{"compound": "tantalum metal (Ta)", "space_group": "Im-3m", "system": "bound vacancy–boron pair", "method": "PBEsol on rescaled r2SCAN geometries", "remark": "not checked against measurements", "base-10 logarithm of the number of vacancies per host atom needed to bind half of the boron atoms at 100 °C": -22.2, "base-10 logarithm of the number of vacancies per host atom needed to bind half of the boron atoms at 400 °C": -13.0, "base-10 logarithm of the number of vacancies per host atom needed to bind half of the boron atoms at 800 °C": -8.8}
{"compound": "molybdenum phosphide (MoP)", "space_group": "P-6m2", "system": "one B atom captured by the P monovacancy", "method": "RPBE on rescaled r2SCAN geometries", "remark": "not checked against measurements", "base-10 logarithm of the number of vacancies per host atom needed to bind half of the boron atoms at 100 °C": -55.9, "base-10 logarithm of the number of vacancies per host atom needed to bind half of the boron atoms at 400 °C": -31.2, "base-10 logarithm of the number of vacancies per host atom needed to bind half of the boron atoms at 800 °C": -19.7}